First-principles data

Calculations on Sr₃Fe₂PbO₉ (No. 164) with PBEsol yield a formation energy of -1.93 eV per atom.
Calculations on AuSi₄P₂ (No. 12) with rev-vdW-DF2 (remark: doubtful: it includes the strain energy of another functional's geometry) yield a formation energy of 0.07 eV per atom.
Calculations on V₅RuGe₂ (No. 115) with MACE-MPA-0 (machine-learned potential) yield a volume of 13.3 Å³ per atom.
Calculations on ordered CdSnS₀.₅Te₁.₅ (No. 99) (in the Pb₂Sn₂STe₃ lattice) with HSE06 yield a theoretical E_gap of 0.00 eV.